compound, space group, case, theory, result, expt.
InGa3As4, P-43m, -, r²SCAN, binding energy of a hydrogen-like donor 2.5 meV; orbital radius of a hydrogen-like donor 200.3 Å; static permittivity that screens a point charge 14.6, -
(10-10)-oriented wurtzite SiC surface, -, against: water, r2SCAN+rVV10, semilocal ionisation energy 5.85 eV; semilocal electron affinity 3.25 eV, "SiC (6H, P63mc): electron affinity 3.8 eV; SiC (phase not stated): ionisation energy 6.5 eV (approximate value)"
Lu3V7SbSiO24, P1, -, HSE06, volume 11 Å³ per atom, -
TiSn4O6, P-421c, -, PBEsol, density 4.77 g/cm³; energy above competing phases 38 meV/atom, -
HfMo7, C2/m, (11-2) surface, r²SCAN, surface energy 3.2 J/m², -
Na2FeAlO4, "C2221, orthorhombic", -, r2SCAN+U, largest atomic moment 3.80 μB; magnetisation 0.00 T; lead of parallel spins over the best other order -6 meV per magnetic atom, -
(12-30)-oriented Tl3VO4 surface, "P63, hexagonal", -, r²SCAN, surface energy 0.2 J/m², -
Zn3Al2Sn3As8, "I-43m, cubic", -, r2SCAN+rVV10, density 5.12 g/cm³; energy above competing phases 39 meV/atom; cohesive energy 3.26 eV/atom, -
BaCu2O4, "I41/a, tetragonal", -, r2SCAN+U, density 5.85 g/cm³; energy above competing phases 47 meV/atom, -
Ba3CaBe4(CN2)2N4, "P4/nbm, tetragonal", -, r²SCAN, volume 14 Å³ per atom, -
TiAl3, "R-3m, rhombohedral", -, r²SCAN, net magnetic moment 0.0 μB per atom, -
CuAuBe4, "F-43m, cubic", -, r²SCAN, formation energy -0.2 eV per atom, -